Simulation summary

According to r2SCAN, Ir₂Sc₂B in C2/c has an E_form of -0.81 eV atom⁻¹.

At the r²SCAN+U level, V₂MgCuO₆ in P1̄ shows an E_form of -2.26 eV atom⁻¹.

At the r²SCAN+rVV10 level, SnHg₂Cu₂O₅ in P1̄ shows an E_form of -0.85 eV atom⁻¹.

At the r²SCAN+rVV10 level, TiSb2O7 in P21212 (no spin) shows an E_form of -2.04 eV atom⁻¹.

At the HSE06+D3 level, (CH6N3)(H2AsO4) in P21/c shows an E_form of -0.74 eV atom⁻¹.

At the r²SCAN+rVV10 level, BiGeSe3 in R-3 (no spin) shows an E_form of -0.38 eV atom⁻¹.

According to r²SCAN+rVV10, HfSrS₄ in P2₁ has an E_form of -1.67 eV atom⁻¹.

At the r2SCAN level, Al₂Fe₂Si₃ in I4/mmm shows an E_form of -0.06 eV atom⁻¹.

According to r2SCAN, SrCaMoTe4 in P2/m has an E_form of -1.22 eV atom⁻¹.

At the r2SCAN level, Mo₃WN₆ in R3 shows an E_form of -0.35 eV atom⁻¹.

At the r2SCAN level, Mo₂Sr₂O₅ in Pbam shows an E_form of -2.34 eV atom⁻¹.

According to r2SCAN, Co₁₃Fe₂ in P1̄ has an E_form of 0.00 eV atom⁻¹.

At the r2SCAN level, SnSrO₂ in P2₁/c shows an E_form of -2.28 eV atom⁻¹.

At the r2SCAN level, CoFe₂Sc₃Ge₃ in Pnma shows an E_form of -0.60 eV atom⁻¹.

At the r2SCAN level, Fe₄Mo₄GeSi₃ in Pm shows an E_form of -0.23 eV atom⁻¹.

According to r2SCAN, TiAl₂MgO₆ in R3̄ has an E_form of -3.24 eV atom⁻¹.

At the r²SCAN+U level, Sr2LaCoO5 in Pmma shows an E_form of -2.79 eV atom⁻¹.

According to r²SCAN+rVV10, tetraboron silicide (SiB₄) in Cmc2₁ has an E_form of 0.12 eV atom⁻¹. Measurements on SiB4 (R-3m) find a formation enthalpy of -86.56 kJ/mol (298 K).

According to r2SCAN, EuCs₂O₂ in P1̄ has an E_form of -1.97 eV atom⁻¹.

At the r²SCAN+rVV10 level, TiAu₂CuSe₄ in P3̄ shows an E_form of -0.36 eV atom⁻¹.

At the r²SCAN+rVV10 level, Ti₂CuSbO₆ in P1̄ shows an E_form of -2.40 eV atom⁻¹.

According to HSE06, Ti₂BeO₅ in Cmcm has an E_form of -2.95 eV atom⁻¹.

At the r2SCAN level, Nb6MnPd in Pm-3 shows an E_form of -0.09 eV atom⁻¹.

At the r²SCAN+rVV10 level, ThSn2O4 in I4/mmm shows an E_form of -2.58 eV atom⁻¹.